{"compound": "BaAu2SnSeS3", "space_group": "P1", "method": "PET-OMat-S (machine-learned potential)", "B0 [GPa]": 24}